Task: estimate the r²SCAN result for wurtzite AlN with Be on 25% of the cation sites and Si on 25% of the cation sites (stress-free, one quasi-random Al24Be12Si12N48 cell).
Answer: static permittivity perpendicular to c (at fixed strain) 8.97 and static permittivity along c (at fixed strain) 10.08

Q: What does r²SCAN give for an O atom (bonded to 2 In and 1 Zn; 3.09 Å from the defect) at interstitial H (charge +1; as a hydroxyl; nearest metals Ga at 2.5 Å, Zn at 2.5 Å, Ga at 2.7 Å, Ga at 3.4 Å and In at 3.4 Å) in a-InGaZnO4 (cooling rate 270 K/ps) (remark: such values missed their lab check; a learned potential made the glass)?
A: The quadrupole coupling C_Q of ¹⁷O is 3.31 MHz and the field-gradient asymmetry η is 0.27.

Task: estimate the PBEsol on rescaled r2SCAN geometries result for an unsupported (110) film with a thickness of 0.44 nm, made of cubic Au [Fm-3m] (number of atomic layers N = 3).
Answer: density of states at the Fermi level 0.330 states/(eV atom)

Q: What does harmonic transition-state theory on rev-vdW-DF2 give for SiH2CH3_ad → SiHCH3_ad + H_ad on TiSi2(021) (C49 phase, Si termination, axes b > c > a) (remark: this method missed its lab check on barriers)?
A: The log10 of the forward rate constant in s⁻¹ (200 °C) is 9.5, the log10 of the forward rate constant in s⁻¹ (300 °C) is 10.1, the log10 of the forward rate constant in s⁻¹ (400 °C) is 10.5 and the log10 of the backward rate constant in s⁻¹ (300 °C, per site at unit coverages) is 9.2.

Q: What does rev-vdW-DF2 give for MoOI4 adspecies on the Si termination of tetragonal MoSi2(112) (remark: this method missed its lab check on binding energies; the surface itself rearranges; some starts fell apart, so it may be short-lived)?
A: The harmonic free energy of adsorption at 10 Pa (200 °C) is -2.63 eV, the harmonic free energy of adsorption at 10 Pa (300 °C) is -2.33 eV and the harmonic free energy of adsorption at 10 Pa (400 °C) is -2.04 eV.

Q: What does transition-state theory on r2SCAN+rVV10 with RPBE's prefactor give for a Ge adatom on Co(0001) (remark: this method missed its lab check on barriers; only a scale, as the barrier is under 3 kT)?
A: The rate per path of hopping in the easiest direction (250 °C) is 8e+10 s⁻¹ and the rate per path of hopping in the easiest direction (400 °C) is 1.4e+11 s⁻¹.

Q: What does ωB97M-V/C-PCM//B3LYP-D4 give for the aqueous cleavage of the Si-H bond of Si-H at a corner of a ten-atom cage cut from silicon and capped with H, as on a (111) face (a cluster model of silicon) by F⁻ (with 3 extra explicit water molecules and 1 M etchant, via an associative route other than the lowest route identified) (remark: this method missed its lab check)?
A: The Gibbs energy barrier at 25 °C (largest rise from the reactants or any minimum reached first) is 153.2 kJ/mol.

Q: What does ωB97M-V/C-PCM//B3LYP-D4 give for aqueous Ga-Sb scission with HCl as the etching species (Ga(OH)2(H2O)-SbH2 cluster for GaSb) (3 additional explicit water molecules, 1 M preassociated etchant, incoming ligand binds to the metal first) (remark: this method missed its lab check; the change with temperature is unreliable; the metal has fewer neighbors than in many solids, so may react far more easily than its film; the metal may hold too few waters; ωB97M-V's barriers on metals are below measured ones)?
A: The log10 of the Eyring rate per bond in s⁻¹ (80 °C, 1 mol/L of preassociated etchant) is -4.0.

Task: estimate the PBEsol ΔSCF on r2SCAN+rVV10 geometries result for an O atom (in CO; bonded to C) of reacted CO (inserted into a surface Si-Si bond) on Si(100)-(2×1), with one H on each dimer atom (coverage 0.85 per nm²) (remark: not checked against measurements; other products may be lower; less sure, as electrons probably drifted into a level that the hole pulls down).
Answer: core-level O 1s binding-energy shift (relative to O bonded to C in gaseous CO) -7.15 eV

Task: estimate the r2SCAN on HSE06 geometries result for Zn on Si's site in Si2N2O [Cmc21] (charge +1, spin 3/2, about C1 symmetry, nucleus: N with 2 Si at 1.74 to 1.75 Å and 1 Zn at 1.92 Å, 3.02 Å from the atom with the most spin) (remark: not fully relaxed; in a test radical the isotropic part was over 25% off the all-electron value).
Answer: isotropic ¹⁴N hyperfine coupling a 15.1 MHz and axial ¹⁴N hyperfine coupling b (A∥ = a + 2b) 11.4 MHz

Task: estimate the r2SCAN-D4//PBE0-D3(BJ) result for the gas-phase reaction SbMe2(OH) → SbMe2 + OH (remark: not checked against measurements).
Answer: bond dissociation enthalpy at 298 K 338.4 kJ/mol

Task: estimate the scalar-relativistic r2SCAN result for an isolated pair of neutral Ni atoms (lowest electronic state found, spin-unrestricted).
Answer: expectation value of S² (0.6 Å apart) 2.01, expectation value of S² (0.7 Å apart) 2.01, expectation value of S² (0.8 Å apart) 6.00, expectation value of S² (0.9 Å apart) 6.01, expectation value of S² (1 Å apart) 6.01 and expectation value of S² (1.1 Å apart) 2.02

Q: What does r2SCAN on r2SCAN+rVV10 geometries give for a surface Ta atom (bonded to 3 N, and to 2 O of the adsorbate; 0.2 Å above the adsorbate-free surface's top heavy atom) beside reacted O3 (split into 3 × O (on Ta)) on distorted, bare (100) slab of cubic TaN (adsorbed at a surface density of 0.65 × 10¹⁴ per cm²) (remark: the thin slab distorts; the surface is metastable, as it has a lower form; other products may be lower)?
A: The Bader charge of Ta (ground state) is 2.40 e and the Bader charge of Ta (with the core hole, counting its charge) is 1.97 e.

Task: estimate the RPBE ΔSCF on r2SCAN+rVV10 geometries result for a Cl atom (bonded to Hf; one of 2 alike) of gaseous dichlorobis(cyclopentadienyl)hafnium (HfCp2Cl2) (isolated molecule) (remark: its lab check passed, but lacked some of these elements).
Answer: core-level Cl 2p3/2 binding energy (from the vacuum level, calibrated to one measured line) 204.14 eV and core-level Cl 2p3/2 binding-energy shift (relative to Cl bonded to H in gaseous HCl) -3.25 eV

Task: estimate the GGA-PBEsol result for cubic ScNi [Pm-3m] (remark: not checked against measurements).
Answer: Fermi surface area summed over both spins 43.0 Å⁻², mean Fermi velocity 6.09 ×10⁵ m/s and density of states at the Fermi level 0.669 states/(eV atom)

Q: What does r2SCAN with HSE06 band edges give for silicon-site gold (Au_Si) in alpha-Si3N4 [P31c] (Wyckoff position 6c, coordinated by 4 N at an average distance of 1.74 Å, most favourable growth conditions, Δμ_Au = 0 eV and Δμ_Si = -1.6 eV relative to the elemental phases) (remark: the defect may not keep this charge in a larger cell; an unsure finite-size correction; not checked against measurements)?
A: The formation energy with Fermi level at valence band top (charge +3) is 7.81 eV.

Task: estimate the r2SCAN-D4//ωB97X-D3(BJ) result for the gas-phase ligand exchange Mo(CH2CHCH2)Cp(CO)2 + AlCl3 → Mo(CH2CHCH2)Cl(CO)2 + AlCpCl2 (remark: not checked against measurements).
Answer: transition-state enthalpy at 298 K (relative to the separated reactants, singlet path, step 1 of 2) 24.5 kJ/mol

Task: estimate the HSE06 (partly with r2SCAN force constants) + T-matrix result for Mo on B's site in cubic BAs [F-43m] (charge -1) (remark: not checked against measurements; from a small supercell, whose images affect the defect strongly).
Answer: resonant phonon-scattering frequency 3.0 THz

Q: What does HSE06+rVV10 on r2SCAN+rVV10 geometries give for one Au atom on substrate-free monolayer 1H-MoTe2 with one vacant Mo site (remark: not checked against measurements; a trap on the path costs more to leave; leaving the opening costs more)?
A: The barrier to pass through the sheet from where it lands is 0.56 eV.

Q: What does r2SCAN+rVV10 on rev-vdW-DF2 geometries give for an ordered monolayer of the silanetriol C11H24O3Si (O-H* + R-Si(OH)3 → O-Si(OH)2R* + H2O, R = undec-10-enyl) on α-cristobalite SiO2(101) with 4.9 single silanols per nm² (remark: not checked against measurements; the silanes aren't cross-linked; a small difference, which magnifies errors)?
A: The reaction energy per added molecule (on going from 2.45 to 4.90 per nm², negative if favourable) is -1.4 eV.

Q: What does ωB97M-V//ωB97X-D3(BJ) give for gaseous C2H3Cl (name: chloroethylene)?
A: The C 2p share of the orbital emptied by vertical ionization is 61 %, the Cl 3p share of the orbital emptied by vertical ionization is 36 % and the root-mean-square radius of the orbital emptied by vertical ionization is 1.6 Å.

Task: estimate the HSE06-D3(BJ)//r2SCAN+rVV10 result for the reaction Ga(acac)2* + F* → Ga vacancy + GaF(acac)2(g) at a top Ga atom (originally bonded to 5 F) on non-crystalline GaF3 (1.39 nm^2 surface supercell) (remark: not checked against measurements; a state may be metastable; one site of one small amorphous model).
Answer: desorption energy of the etch product 2.83 eV

Q: What does HSE06 on r2SCAN geometries (VASP) give for aluminum substituting for carbon at a double Shockley-type stacking fault on (0001), (6,2) in Zhdanov notation, in hexagonal SiC [P63mc] (4H polytype, Zhdanov stacking sequence running towards the silicon face, in the -1 charge state) (remark: not checked against measurements; uncertain by about 0.01 eV from the potential step across the fault)?
A: The segregation energy (on the site nearest the fault plane, negative if bound, from the bulk's cubic site, from the side of the polar fault on which the guest's energy is lower) is 0.069 eV and the segregation energy (on the lowest site near the fault, negative if bound, from the bulk's cubic site, from the side of the polar fault on which the guest's energy is lower) is 0.019 eV.

Task: estimate the r2SCAN-D4//ωB97X-D3(BJ) result for the gas-phase dissociative ionization e⁻ + GeH3(OtBu) → GeH3 + OtBu⁺ (rearranged) + 2 e⁻ (remark: not checked against measurements).
Answer: thermochemical threshold energy at 0 K 9.41 eV